With PBE0-D3(BJ), we obtain for the gas-phase reaction SnF2 → SnF + F (remark: spin-orbit coupling is treated only roughly) an enthalpy of bond dissociation at 298 K of 494.5 kJ/mol and an entropy change of the reaction at 298 K and 1 bar of 118 J/(mol K).